Calculated properties

Task: estimate the PBEsol result for MgCe2Ni2 [P4/mbm].
Answer: density of states within about 0.2 eV of the Fermi energy 1.835 states/eV per atom

Task: estimate the HSE06 result for a neutral Ag monovacancy (5-fold site) in Ag₃As₂O₈ [P1̄, No. 2] (26-atom cell, chemical potentials of the pure elements) (remark: doubtful: it includes the strain energy of another functional's geometry).
Answer: E_f 1.7 eV